Computed values

[PBEsol on rescaled r²SCAN geometries] one additional N atom incorporated in an amorphous Al60Ti40 matrix, in one cell, at the highest saddle of the easiest endless path, with nearby atoms Al 1.86, Al 1.92, Ti 1.97, Ti 2.00, Ti 2.49 Å away, without zero-point energy (remark: not checked against measurements; for H in metallic glasses such barriers are mostly above the measured ones; a learned potential made the glass): permeation activation energy (per atom, referenced to gas-phase N2) = -1.11 eV, activation barrier for diffusion = 2.08 eV
[PBEsol on rescaled r²SCAN geometries] an extra B atom in amorphous TaN, in one cell, at the highest saddle of the easiest endless path, with nearby atoms N 2.02, N 2.09, Ta 2.14, Ta 2.20, Ta 2.21, Ta 2.36, Ta 2.43 Å away, without zero-point energy (remark: not checked against measurements; for H in metallic glasses such barriers are mostly above the measured ones; a learned potential made the glass): activation energy of permeation per B atom, w.r.t. α-rhombohedral B = 2.49 eV